Crystal & Space group & Theory & Incompressibility [GPa] \\
\hline
TaMoN$_{2}$ & Pmm2 & PBEsol & 366 \\
Mg3CdO4 & Pmm2 & PET-OMat-S (machine-learned potential) & 116 \\
Zr$_{4}$GeC$_{2}$As & P$\bar{6}$m2 & PET-OMAD-S (machine-learned potential) & 148 \\
Mg$_{2}$In$_{2}$Br$_{5}$Cl & I4/mmm & PBEsol & 32 \\
TaSi3C4 & P3m1 & MACE-MPA-0 (machine-learned potential) & 199 \\
Sr$_{3}$CaPt$_{6}$Cu$_{2}$ & R3m & PET-OMat-S (machine-learned potential) & 103 \\
Ta4WMoRu2 & Amm2 & PET-OMAD-S (machine-learned potential) & 243 \\
YScAg2S4 & Cmm2 & PET-MAD-S 1.6 (machine-learned potential) & 70 \\
CuAu$_{2}$AsTe$_{4}$ & I$\bar{4}$2m & PBEsol & 61 \\
RbIF6 & R-3 & PBEsol & 11 \\
PbGe$_{5}$ & P6$_{3}$mc & PBEsol & 56 \\
ScZnGa5 & P4/mmm & HSE06 & 67 \\
ZrIrBi & F-43m & PET-OMAD-S (machine-learned potential) & 132 \\
MgCd4SeTe4 & Imm2 & PET-OMat-S (machine-learned potential) & 36 \\
Sb$_{4}$Te$_{4}$I$_{3}$Cl & Cm & PET-OMat-S+D3(BJ) (machine-learned potential) & 21 \\
Hf$_{5}$Hg & P4/mmm & MACE-MPA-0 (machine-learned potential) & 106 \\
FeRh$_{3}$AlGa & I4/mmm & PET-OMat-S (machine-learned potential) & 184 \\
SrAg$_{2}$Al & R$\bar{3}$m & PBEsol & 49 \\
Mg$_{2}$Au$_{3}$Zn$_{3}$ & Amm2 & PET-MAD-S 1.6 (machine-learned potential) & 85 \\
RbGaGeBr$_{6}$ & P312 & PBEsol & 14 \\
CaPbO2S & P4mm & SevenNet-l3i5 (machine-learned potential) & 53 \\
GaAlS$_{3}$ & Cc & PBEsol & 34 \\
Mg$_{2}$Cd$_{2}$ZnTe$_{5}$ & R3m & PBEsol & 40 \\
Sr3LaO4 & C2/m & PBEsol & 103 \\